Computed values

rev-vdW-DF2 predicts that Hf2Te (P4/nmm, tetragonal) has an average volume per atom of 23.7 Å³/atom. HSE06+D3 predicts that Cs4Li3MgSbTe3 (P21/m, monoclinic) has an average volume per atom of 32.5 Å³/atom. B3LYP gives Au18Al17PS36 (P-3m1, trigonal) an average volume per atom of 20.4 Å³/atom. DFT (r2SCAN) predicts that CsIr2O4 (P21/m, monoclinic) has an average volume per atom of 16.7 Å³/atom. DFT (r2SCAN) gives Ti6N7 (R-3m, rhombohedral) (no spin) an average volume per atom of 9.5 Å³/atom. DFT (r2SCAN) predicts that TiTcSb (F-43m, cubic) has an average volume per atom of 19.8 Å³/atom. SCAN gives Na8OS3 (I4/mmm, tetragonal) an average volume per atom of 20.2 Å³/atom. DFT (r2SCAN) gives NaTaPd6 (P4/mmm, tetragonal) an average volume per atom of 15.5 Å³/atom. DFT (r2SCAN) predicts that Ba2CuPaO6 (Fm-3m, cubic) has an average volume per atom of 14.6 Å³/atom. DFT (r2SCAN) gives Nb2VO3 (P4/mmm, tetragonal) an average volume per atom of 11.9 Å³/atom. DFT (r2SCAN) gives Cs4Ba4Ni11Cu5SiAs15 (P1, triclinic) an average volume per atom of 22.0 Å³/atom. r²SCAN+rVV10 predicts that Ta4SeS7 (P-3m1, trigonal) has an average volume per atom of 19.8 Å³/atom. DFT (r2SCAN) gives ScZrTi2N4 (R-3m) an average volume per atom of 10.5 Å³/atom. DFT (r2SCAN) predicts that Cu2CdGe5S12 (I-4) has an average volume per atom of 21.8 Å³/atom. r²SCAN+U predicts that Fe5RhB2O12 (P21/m, monoclinic) has an average volume per atom of 9.7 Å³/atom. r²SCAN+rVV10 gives LiGe10MoTe8Se4 (Cm, monoclinic) an average volume per atom of 25.2 Å³/atom.